intermetallic Co2PdAl3 (P4/mmm), neutral missing Co atom, supercell size: 24 atoms | DFT (r2SCAN) | DOS within ~0.4 eV of E_F 0.415 states/eV per atom